First-principles data

O-O dimer formed by self-trapped holes (peroxide, defect charge +2) in an amorphous oxide with cation ratio In:Ga:Zn = 2:1:3, on atoms within a few Å of an O site at the top of the valence band, originally bonded to Zn at 2.00 Å, Zn at 2.00 Å, Zn at 2.05 Å, In at 2.14 Å, Fermi level at the conduction band minimum, against the perfect film; DD-PBE0 (remark: a learned potential made the glass; not checked against measurements, and a related check on crystals missed; one site in one model); formation energy at charge +2: 3.53 eV
interstitial O near the a-HfO$_{2}$/a-InGaZnO$_{4}$ interface, 0.5 Å into the amorphous HfO2 from interface 1, bonded to 1 O + 1 Zn at charge +2, bonded to 1 Hf + 1 In + 1 Zn at charge -2, Fermi level at the VBM of amorphous InGaZnO4, against O2 molecules; HSE06 (remark: one site in one model; includes a wider rearrangement of the stack; the defect moves or rebonds away from this site; not converged with the cell's size; its depth differs with its charge; not checked against measurements); formation energy of the defect with charge q = -2: 4.40 eV
Ru(CH3NC(CH3)NCH2)(Me-amd)(CO)2 adsorbed on Ru(0001), Me-amd: N,N'-dimethylacetamidinate; rev-vdW-DF2 (remark: this method missed its lab check; some starts fell apart, so it may be short-lived); ΔE$_{f}$ (vs. Ru(s), CH$_{4}$(g), NH$_{3}$(g), H$_{2}$O(g), H$_{2}$(g)): 8.56 eV
cyclo[C(CHC)CCCHCH] adsorbed on Ir(111); optB88-vdW//rev-vdW-DF2 (remark: the same calculation in rev-vdW-DF2 missed its lab check); reaction energy of formation from gaseous CH$_{4}$ and gaseous H$_{2}$: 8.22 eV
F on O's site in amorphous In-Ga-Zn oxide (In:Ga:Zn = 1:2:1), at an O site originally bonded to Ga at 1.95 Å, Ga at 1.98 Å, Zn at 2.03 Å, In at 2.16 Å, Fermi level at the conduction band minimum, against ½F2 and ½O2; HSE06 (relaxed in HSE06) (remark: a learned potential made the glass; not checked against measurements; one site in one model; the ion has left its site, so it's more like an interstitial near a neutral vacancy); formation energy at charge -1: 0.63 eV
Cl on O's site in amorphous In-Zn oxide (In:Zn = 2:1), at an O site originally bonded to Zn at 2.07 Å, Zn at 2.10 Å, In at 2.17 Å, In at 2.32 Å, Fermi level at the conduction band minimum, against ½Cl2 and ½O2; DD-PBE0 (remark: a learned potential made the glass; not checked against measurements; one site in one model; includes a lasting rearrangement of the glass); formation energy at charge -1: 3.43 eV
Ta(NH3)Cp(CO) adsorbed on N-terminated ε-TaN(10-11); rev-vdW-DF2 (remark: this method missed its lab check); ΔE$_{f}$ (vs. Ta(s), CH$_{4}$(g), H$_{2}$O(g), NH$_{3}$(g), H$_{2}$(g)): 2.89 eV
adsorbed Nb(CH$_{3}$)Cl$_{2}$ on Si-terminated NbSi$_{2}$(10$\bar{1}$2); RPBE//rev-vdW-DF2 (remark: the same calculation in rev-vdW-DF2 missed its lab check; the surface itself rearranges); energy of formation from Nb(s), CH$_{4}$(g), HCl(g) and H$_{2}$(g): -1.81 eV
CH$_{3}$C(C)O on Rh(111); rev-vdW-DF2 (remark: this method missed its lab check); formation energy referenced to gas-phase CH$_{4}$, H$_{2}$O and H$_{2}$: 2.93 eV
single N$_{2}$ molecule in an interstitial position in amorphous 1:1 Ga-Zn oxide, site: beside a void, form at q = 0: N$_{2}$ molecule, metal bonds: none on either N, E$_{C}$ − E$_{F}$ = 0 eV, reference: N$_{2}$(g); r2SCAN (remark: a learned potential made the glass; not checked against measurements; without dispersion; one site in one model); formation energy at charge 0: 0.59 eV
COOH adsorbed on the Mo(110) surface precovered with 8.9 × 10^14 Cl atoms/cm², surface cell area 1.12 nm²; r2SCAN+rVV10//rev-vdW-DF2 (remark: the same calculation in rev-vdW-DF2 missed its lab check on clean surfaces; the layer rearranges into a higher form than its reference, and a lower one may exist); formation energy referenced to gas-phase H$_{2}$O, CH$_{4}$ and H$_{2}$: 2.12 eV; coverage-induced change in adsorption energy from the clean surface (positive if weaker): 1.51 eV
CH$_{2}$NH$_{2}$ adspecies on the Si termination of tetragonal WSi$_{2}$(112); rev-vdW-DF2 (remark: this method missed its lab check); formation energy referenced to gas-phase CH$_{4}$, NH$_{3}$ and H$_{2}$: 0.29 eV
single N-for-O substitution in an amorphous oxide with cation composition In:Ga:Zn = 1:1:4, mean across sites, E$_{F}$ at CBM, reservoirs ½N$_{2}$ and ½O$_{2}$; HISS (remark: a learned potential made the glass; not checked against measurements, and a related check on crystals missed); formation energy at charge +1: 6.18 eV; formation energy at charge -1: 3.80 eV
N/Ti-terminated TiN(100) with adsorbed CH$_{3}$CCH$_{2}$; RPBE//rev-vdW-DF2 (remark: the same calculation in rev-vdW-DF2 missed its lab check); reaction energy of formation from gaseous CH$_{4}$ and gaseous H$_{2}$: 3.90 eV
Al(acac) adsorbed on Al/Sc-terminated Al3Sc(111), acac: acetylacetonate; rev-vdW-DF2 (remark: this method missed its lab check); energy of formation from Al(s), CH$_{4}$(g), H$_{2}$O(g) and H$_{2}$(g): 3.05 eV
amorphous indium zinc oxide (In:Zn = 1:3 in atomic ratio) with interstitial fluorine, site where it relaxes to a fluoride ion in the -1 charge state, F coordinated to two Zn (2.04, 2.11 Å) and one In (2.56 Å), Fermi level at the CBM, referenced to ½F$_{2}$; DD-PBE0 (remark: a learned potential made the glass; not checked against measurements; one site in one model); formation energy at charge -1: -3.44 eV
NiCp adsorbed on Al/Ni-terminated NiAl(110) precovered with 3.7 I per nm², surface cell area 1.64 nm²; optB88-vdW//rev-vdW-DF2 (remark: the same calculation in rev-vdW-DF2 missed its lab check on clean surfaces); formation energy relative to Ni(s), CH$_{4}$(g) and H$_{2}$(g): 4.76 eV
SiF adsorbed on W(110); RPBE//rev-vdW-DF2 (remark: the same calculation in rev-vdW-DF2 missed its lab check); formation energy referenced to gas-phase HF, SiH$_{4}$ and H$_{2}$: -2.41 eV
Hf(N(CH3)2)3N adsorbed on Hf/N-terminated HfN(100); RPBE//rev-vdW-DF2 (remark: the same calculation in rev-vdW-DF2 missed its lab check; the program warned about an electronic state); energy of formation from Hf(s), CH$_{4}$(g), NH$_{3}$(g) and H$_{2}$(g): 3.92 eV
CH$_{2}$ adsorbed on Si-terminated MnP-type RhSi(011) (axes b < a < c); r2SCAN+rVV10//rev-vdW-DF2 (remark: the same calculation in rev-vdW-DF2 missed its lab check); reaction energy of formation from gaseous CH$_{4}$ and gaseous H$_{2}$: 0.94 eV
atomic Sc adsorbed on Sc/Si-terminated ScSi(010) (axes c < a < b); optB88-vdW//rev-vdW-DF2 (remark: the same calculation in rev-vdW-DF2 missed its lab check; the program warned about an electronic state); E$_{f}$ vs. bulk Sc: 1.35 eV
interstitial H near the interface of amorphous HfO2 on amorphous InGaZn4O7, 1.1 Å into the amorphous InGaZn4O7 from interface 1, bonded to 1 O at charge +1, bonded to 1 Hf + 1 Zn at charge -1, Fermi level at the VBM of amorphous InGaZn4O7, against H2 molecules; HSE06 (remark: one site in one model; not checked against measurements); formation energy of the defect with charge q = +1: -2.95 eV; formation energy of the defect with charge q = -1: 3.57 eV
single N-for-O substitution in an amorphous oxide with cation composition In:Ga:Zn = 3:1:2, O site with In nearest neighbors at 2.08, 2.16, 2.20 and 2.28 Å before doping, E$_{C}$ − E$_{F}$ = 0, energies referred to ½N$_{2}$ and ½O$_{2}$; r2SCAN (remark: a learned potential made the glass; not checked against measurements, and a related check on crystals missed; a single hole may be bound too weakly; one site in one model); formation energy at charge 0: 4.75 eV
adsorbed SiIN(CH$_{3}$)$_{2}$ on the Si termination of C49-TiSi$_{2}$(021) (indexed with a < c < b); rev-vdW-DF2 (remark: this method missed its lab check); formation energy relative to CH$_{4}$(g), NH$_{3}$(g), SiH$_{4}$(g), HI(g) and H$_{2}$(g): -0.54 eV